Computed values

We ran r2SCAN+rVV10 on La4GeSbS2 (P2/m, No. 10) and found that its spectral reflectance R(λ) at 450 nm is 33 %, its spectral reflectance R(λ) at 550 nm is 30 %, its spectral reflectance R(λ) at 633 nm is 29 % and its spectral reflectance R(λ) at 650 nm is 29 %.
We ran r2SCAN on YZrAu4Zn2 (P4/mmm) and found that its spectral reflectance R(λ) at 450 nm is 48 %, its spectral reflectance R(λ) at 550 nm is 52 %, its spectral reflectance R(λ) at 633 nm is 53 % and its spectral reflectance R(λ) at 650 nm is 55 %.
When CaMg2Cu (Cmcm, No. 63) is calculated with r2SCAN, the spectral reflectance R(λ) at 450 nm is 76 %, the spectral reflectance R(λ) at 550 nm is 69 %, the spectral reflectance R(λ) at 633 nm is 63 % and the spectral reflectance R(λ) at 650 nm is 65 %.
We ran r2SCAN on CaRh2Al2 (P4/mbm, No. 127) and found that its spectral reflectance R(λ) at 450 nm is 42 %, its spectral reflectance R(λ) at 550 nm is 48 %, its spectral reflectance R(λ) at 633 nm is 54 % and its spectral reflectance R(λ) at 650 nm is 55 %.
When La4Au2In5 (P2/m) is calculated with r2SCAN, the spectral reflectance R(λ) at 450 nm is 47 %, the spectral reflectance R(λ) at 550 nm is 57 %, the spectral reflectance R(λ) at 633 nm is 61 % and the spectral reflectance R(λ) at 650 nm is 61 %.
When NbMnFeGa (F-43m, No. 216) is calculated with r2SCAN, the spectral reflectance R(λ) at 450 nm is 53 %, the spectral reflectance R(λ) at 550 nm is 51 %, the spectral reflectance R(λ) at 633 nm is 48 % and the spectral reflectance R(λ) at 650 nm is 48 %.
When Yb3Ag2 (P4/mbm, No. 127) is calculated with r2SCAN, the spectral reflectance R(λ) at 450 nm is 66 %, the spectral reflectance R(λ) at 550 nm is 69 %, the spectral reflectance R(λ) at 633 nm is 68 % and the spectral reflectance R(λ) at 650 nm is 69 %.
When La3SbTe2 (Immm, No. 71) is calculated with r2SCAN+rVV10, the spectral reflectance R(λ) at 450 nm is 29 %, the spectral reflectance R(λ) at 550 nm is 24 %, the spectral reflectance R(λ) at 633 nm is 24 % and the spectral reflectance R(λ) at 650 nm is 22 %.